DFT results

Task: estimate the GAM result for a (010)-oriented Sn2Ni3Sb2 surface [#8] (film thickness 10.1 Å).
Answer: DOS near E_F (about ±0.2 eV) 0.540 states/eV per atom

Task: estimate the DFT-LDA result for SnRhIrLaP [#129].
Answer: DOS near E_F (about ±0.2 eV) 0.422 states/eV per atom

Q: What does DFT (PBEsol) give for Pt3Ag5 [P4/mmm]?
A: The DOS near E_F (about ±0.2 eV) is 0.741 states/eV per atom, the polycrystalline shear modulus in the Voigt-Reuss-Hill approximation is 45.29 GPa, the modulus of elasticity (Hill average) is 124.3 GPa, the single-crystal elastic constant C11 is 255.5 GPa, the single-crystal elastic constant C12 is 100.9 GPa and the single-crystal elastic constant C13 is 137.8 GPa.

Task: estimate the HSE12s result for a 2D sheet of ZrTe2 [#186] (3-layer).
Answer: DOS near E_F (about ±0.2 eV) 0.168 states/eV per atom

Q: What does hybrid DFT (HSE06) give for the (110) surface of Mg2NiAg [P4/mmm] (10.8 Å film)?
A: The DOS near E_F (about ±0.2 eV) is 0.348 states/eV per atom.

Q: What does r2SCAN+SOC give for a (001)-oriented ordered In0.5Al0.5P0.5Sb0.5 surface [#11] (film thickness 9.7 Å)?
A: The DOS near E_F (about ±0.2 eV) is 0.387 states/eV per atom.

Q: What does BEEF-vdW give for a (010)-oriented NiFeSe4 surface [#14] (film thickness 11.6 Å)?
A: The DOS near E_F (about ±0.2 eV) is 0.614 states/eV per atom and the maximum local spin moment is 0.002 μ_B.

Q: What does DFT (PBEsol) give for a (001)-oriented WTa2Ge6 surface [#21] (film thickness 6.7 Å)?
A: The DOS near E_F (about ±0.2 eV) is 0.818 states/eV per atom.

Task: estimate the rMS-RPBEl result for a (100)-oriented film of AuGeTe4 (thickness: approx. 10 Å, indexing: ordered cell, substitution: Se for outermost Te) (remark: doubtful).
Answer: DOS near E_F (about ±0.2 eV) 0.434 states/eV per atom

Task: estimate the HSE06+D3(BJ) result for a 2D sheet of NiNbTe5 [#63] (1-layer slab).
Answer: DOS near E_F (about ±0.2 eV) 0.219 states/eV per atom

Q: What does vdW-DF-C09 give for the (11-20) surface of YGa3Al2 [P-3m1] (6.8 Å film) (remark: doubtful)?
A: The DOS near E_F (about ±0.2 eV) is 0.444 states/eV per atom.

Task: estimate the DFT (PBEsol) result for the (010) surface of Ti4CoAl3 [Cm] (4.5 Å film).
Answer: DOS near E_F (about ±0.2 eV) 1.074 states/eV per atom, spin polarisation in the vicinity of the Fermi level -1.97 % and maximum local spin moment 0.636 μ_B

Task: estimate the DFT (r2SCAN) result for a (11-20)-oriented Mo3Ta4 surface [#160] (film thickness 11.3 Å).
Answer: DOS near E_F (about ±0.2 eV) 0.813 states/eV per atom

Q: What does hybrid DFT (HSE06) give for La5PSe4 [I4/mmm]?
A: The DOS near E_F (about ±0.2 eV) is 0.387 states/eV per atom.

Q: What does WC give for a (001)-oriented Sc2NO surface [#15] (film thickness 11.1 Å)?
A: The DOS near E_F (about ±0.2 eV) is 0.281 states/eV per atom.

Q: What does DFT (r2SCAN) give for MgLa2Zn [Fm-3m]?
A: The DOS near E_F (about ±0.2 eV) is 0.969 states/eV per atom and the Fermi velocity averaged over the Fermi surface is 3.517 10⁵ m/s.

Task: estimate the DFT (PBEsol) result for a (010)-oriented ordered Ta0.5Nb0.5Au surface [#35] (film thickness 8.4 Å).
Answer: DOS near E_F (about ±0.2 eV) 0.732 states/eV per atom

Task: estimate the r2SCAN+SOC result for the (11-20) surface of AgCu2 [P3112] (8.4 Å film).
Answer: DOS near E_F (about ±0.2 eV) 0.273 states/eV per atom

Task: estimate the DFT-LDA result for a (0001)-oriented Pd3RhAs8 surface [#148] (film thickness 10.4 Å) (remark: doubtful: the cells may differ in a second way, such as a distortion that only some of them made, so their differences needn't come from the stated change).
Answer: DOS near E_F (about ±0.2 eV) 0.478 states/eV per atom

Q: What does hybrid DFT (HSE06) give for Zr3S [#63]?
A: The DOS near E_F (about ±0.2 eV) is 0.380 states/eV per atom.

Task: estimate the r2SCAN+rVV10 result for Sc2Ge [#129].
Answer: DOS near E_F (about ±0.2 eV) 0.608 states/eV per atom

Task: estimate the HISS result for a (11-20)-oriented Ga4NiCo2Ir surface [#166] (film thickness 8.2 Å).
Answer: DOS near E_F (about ±0.2 eV) 0.239 states/eV per atom, spin polarisation in the vicinity of the Fermi level -3.55 % and maximum local spin moment 1.866 μ_B

Task: estimate the DFT (PBEsol) result for the (001) surface of Cr [Pm-3n] (10.7 Å film).
Answer: DOS near E_F (about ±0.2 eV) 1.135 states/eV per atom

Task: estimate the DFT (PBEsol) result for a (101)-oriented AlFe4Hf5 surface [#123] (film thickness 12.2 Å).
Answer: DOS near E_F (about ±0.2 eV) 0.810 states/eV per atom and maximum local spin moment 2.082 μ_B

Q: What does DFT (r2SCAN) give for WTi2ZrN2 [#38]?
A: The DOS near E_F (about ±0.2 eV) is 0.525 states/eV per atom.

Task: estimate the DFT (PBEsol) result for ScLa2Mg5 [#139].
Answer: DOS near E_F (about ±0.2 eV) 0.970 states/eV per atom

Q: What does DFT-LDA give for a (100)-oriented ZrY2P3 surface [#139] (film thickness 5.8 Å)?
A: The DOS near E_F (about ±0.2 eV) is 0.505 states/eV per atom.

Task: estimate the rMGGAC result for AlCr [#129].
Answer: DOS near E_F (about ±0.2 eV) 0.412 states/eV per atom and Fermi velocity averaged over the Fermi surface 4.145 10⁵ m/s

Q: What does DFT (PBEsol) give for a (100)-oriented PtCo2Fe surface [#119] (film thickness 5.4 Å)?
A: The DOS near E_F (about ±0.2 eV) is 1.190 states/eV per atom, the spin polarisation in the vicinity of the Fermi level is -68.50 % and the maximum local spin moment is 3.074 μ_B.

Q: What does HSEsol+SOC give for Pd3Mg2Sb [#164]?
A: The DOS near E_F (about ±0.2 eV) is 0.286 states/eV per atom.

Q: What does HISS give for SnZnRh [#216]?
A: The DOS near E_F (about ±0.2 eV) is 0.390 states/eV per atom and the Fermi velocity averaged over the Fermi surface is 11.03 10⁵ m/s.

Q: What does hybrid DFT (HSE06) give for a (110)-oriented NiPt4Fe5 surface [#47] (film thickness 6.5 Å)?
A: The DOS near E_F (about ±0.2 eV) is 0.312 states/eV per atom, the spin polarisation in the vicinity of the Fermi level is -19.93 % and the maximum local spin moment is 3.638 μ_B.